Calculated properties

Ag/Zn(0001) (single adatom, B step, triangular microfacet) by RPBE (remark: the same calculation in r2SCAN+rVV10 missed its lab check on metal adatoms) => adsorption energy at the step's foot, from the free atom (negative if bound) -1.800 eV